## C16 Zr2Ni, -4.5% uniaxial deformation along [100]
EAM (force field) results
energy relative to the unstrained cell: 5.520 meV/atom
uniaxial stress, positive in tension: -2.383 GPa